According to DFT-r2SCAN, Y4Ir3Ge (Pmm2) has a states at Fermi level with spin-orbit coupling of 0.51 per eV per atom.
At the DFT-r2SCAN level, cubic V6FeRu (Pm-3, no. 200) shows a volume of 13.0 Å³/atom.